Computed values

Q: What does HSE06 ΔSCF on r2SCAN+rVV10 geometries give for an O atom (in C4H13N2O3Si; bonded to H and O; accepting an H bond from O, donating an H bond to O) of the adsorbed product of the step O-SiH(NMe2)2* + O3 → O-Si(NMe2)2(OOOH)* (earlier: SiH(NMe2)3 binds at O-H and loses NMe2 as HNMe2) on α-cristobalite SiO2(101) slab with single (Q3) silanols at a coverage of 4.9 nm⁻² (adsorbate coverage of 0.61 per nm²) (remark: its lab check passed, but had no case like this; the product may have lower forms; less sure, as electrons probably drifted into a level that the hole pulls down)?
A: The O 1s core ionization energy (relative to the vacuum level of the surface with no adsorbate, calibrated using one experimental peak) is 539.99 eV and the O 1s binding energy shift relative to the substrate peak is 2.04 eV.

Task: estimate the rev-vdW-DF2 result for the bond scission of adsorbed SiIN(CH3)2 that gives N(CH3)2* and SiI* on the Si-terminated (110) surface of Mo5Si3 (remark: not checked against measurements).
Answer: ΔEr (each adsorbed species calculated separately) -0.37 eV

Q: What does r2SCAN give for the complex formed by an O interstitial defect and a substitutional N impurity in germanium (Ge) (at the measured lattice, charge +1, Cs symmetry, local vibrational mode: the 2nd highest of 5)?
A: The harmonic wavenumber shift Δν on substituting ¹⁸O for ¹⁶O at the defect's oxygen site is -1.9 cm^-1 and the harmonic ¹⁴N → ¹⁵N isotope shift for the defect N atom is -14.8 cm^-1.

Q: What does rev-vdW-DF2 give for CH2CHCH(a) → CH2CCH(a) + H(a) on the Al-terminated (10-11) face of Ni2Al3?
A: The C-H separation at the saddle point for the dissociating bond is 1.77 Å, the abs(ν_imag) at the TS, rigid slab is 812 cm^-1, the net adsorbate charge at the transition state from Bader analysis is -2.86 e and the ΔZPE‡ (forward) is -0.19 eV.